First-principles data

crystal & space group & method & ΔH_f [eV atom⁻¹] \\
\hline
hexagonal FeInO3 & - & HSE06 hybrid DFT & -1.69 \\
VAsO4 & P21212 & r2SCAN+U & -1.82 \\